Calculated properties

Crystal  Method  Remark  Result
tetragonal ZrO2(100) on top of GaP(100)  r²SCAN+rVV10 with HSE06 band edges  -  hole barrier from ZrO2 into GaP -3.36 eV; electron barrier from GaP into ZrO2 0.117 eV
NiAl(111)/GaP(111)B stack, lattice match 3  r²SCAN+rVV10  this method failed a lab check: work of separation  work of separation 2.78 J/m^2